K2MoF5 (Pnma, No. 62) / r2SCAN+rVV10 / net spin moment: 0.0 μ_B/atom
CdGa4Sb4Se (Imm2, No. 44) / r²SCAN / net spin moment: 0.0 μ_B/atom